Computed values

Q: What does optB88-vdW give for CsRbCdZrO4 (space group I-4) (remark: doubtful)?
A: The hole conductivity effective mass (directional harmonic mean) is 2.896 m₀.

Q: What does GLLB-SC give for BaGeS2 (space group Pm)?
A: The hole conductivity effective mass (directional harmonic mean) is 1.357 m₀.

Q: What does GGA-PBEsol give for GaAl2BN4 (space group Pm) (remark: doubtful)?
A: The hole conductivity effective mass (directional harmonic mean) is 0.790 m₀.

Q: What does AK13 give for NbSbP2O10 (space group P4mm) (remark: doubtful)?
A: The hole conductivity effective mass (directional harmonic mean) is 3.169 m₀.

Q: What does SCAN+rVV10 give for ZrSn2S6 (space group R-3)?
A: The hole conductivity effective mass (directional harmonic mean) is 0.721 m₀.

Task: estimate the TM result for Y3Ga2InN6 (space group C2/m) (remark: doubtful: the gap is so narrow that the bands may be inverted).
Answer: hole conductivity effective mass (directional harmonic mean) 0.579 m₀

Task: estimate the r²SCAN result for LuMgNO (space group P4/mmm).
Answer: hole conductivity effective mass (directional harmonic mean) 0.302 m₀

Q: What does GGA-PBEsol give for Mg4HfGeO8 (space group F-43m) (remark: doubtful)?
A: The hole conductivity effective mass (directional harmonic mean) is 2.808 m₀.

Task: estimate the PBEsol+SOC result for AcRhH6 (space group R-3m).
Answer: hole conductivity effective mass (directional harmonic mean) 0.448 m₀

Task: estimate the r²SCAN result for In2Ga5P7 (space group I-4m2).
Answer: hole conductivity effective mass (directional harmonic mean) 0.231 m₀

Task: estimate the MS2 result for RbMg4Sb3 (space group P4/mmm).
Answer: hole conductivity effective mass (directional harmonic mean) 0.570 m₀

Q: What does HSE give for NaInGa2S4 (space group I4/m)?
A: The hole conductivity effective mass (directional harmonic mean) is 1.679 m₀, the GH is 9.51 GPa, the Young's modulus (Voigt–Reuss–Hill average) is 25.87 GPa, the max. Γ phonon freq. (computed cell) is 384.8 1/cm and the VRH Poisson's ratio is 0.360.

Task: estimate the HSE result for CuGeNO (space group Pmmn) (remark: doubtful).
Answer: hole conductivity effective mass (directional harmonic mean) 0.751 m₀

Task: estimate the r²SCAN result for Rb2P3N3 (space group Fmmm) (remark: doubtful).
Answer: hole conductivity effective mass (directional harmonic mean) 0.561 m₀

Q: What does r²SCAN give for Cs4AuCuAs2 (space group C2/m)?
A: The hole conductivity effective mass (directional harmonic mean) is 1.070 m₀.

Q: What does r²SCAN give for NaLi2YP2 (space group P-3m1)?
A: The hole conductivity effective mass (directional harmonic mean) is 0.325 m₀.

Task: estimate the DFT-LDA result for Cs2KAl3Bi3H3 (space group R3).
Answer: hole conductivity effective mass (directional harmonic mean) 0.129 m₀, GH 17.66 GPa, Young's modulus (Voigt–Reuss–Hill average) 43.87 GPa, max. Γ phonon freq. (computed cell) 1656 1/cm, enthalpy of mixing ΔH_mix from the P3m1 end members CsAlBiH and KAlBiH 1.729 meV/atom and VRH Poisson's ratio 0.242

Task: estimate the GGA-PBEsol result for MgPb2Se3 (space group P-3m1) (+2.4% equibiaxial strain in (0001), other strain components zero).
Answer: hole conductivity effective mass (directional harmonic mean) 0.177 m₀, ΔE vs. the undeformed cell 10.86 meV/atom and ⟨σ∥⟩ (tension positive) 2.720 GPa

Q: What does r2SCAN+rVV10 give for MoInOCl4 (space group C2)?
A: The hole conductivity effective mass (directional harmonic mean) is 0.939 m₀ and the largest atomic spin magnetic moment is 0.454 μB.

Q: What does r²SCAN give for CsKPdI4 (space group Pmmm) (remark: doubtful)?
A: The hole conductivity effective mass (directional harmonic mean) is 0.907 m₀.

Q: What does r²SCAN give for Cs2Na3LiP2 (space group Pm) (remark: doubtful)?
A: The hole conductivity effective mass (directional harmonic mean) is 1.164 m₀.

Q: What does r²SCAN give for Zr3Pd4BiAs3 (space group I222) (remark: doubtful)?
A: The hole conductivity effective mass (directional harmonic mean) is 0.344 m₀.

Q: What does r2SCAN+D4 give for Al3PO7 (space group R3m)?
A: The hole conductivity effective mass (directional harmonic mean) is 2.738 m₀.

Q: What does LAK give for CaMg2H6 (space group P4/mmm)?
A: The hole conductivity effective mass (directional harmonic mean) is 0.644 m₀.